Dy2 Ho1 Na3 S6 (C2/m, monoclinic)
functional: r²SCAN shifted to the HSE06 gap
remark: 4f levels left out
direct-transition absorption onset at α = 1 × 10⁴ cm⁻¹: 4.03 eV
calculated energy difference ΔE (absorption onset minus band gap): 0.83 eV
direct-transition absorption onset at α = 10 × 10⁴ cm⁻¹: 4.09 eV
direct contribution to the absorption coefficient at 589 nm: 0.00 per μm
photovoltaic efficiency limit of a 0.5 μm film from direct optical transitions: 0.0 %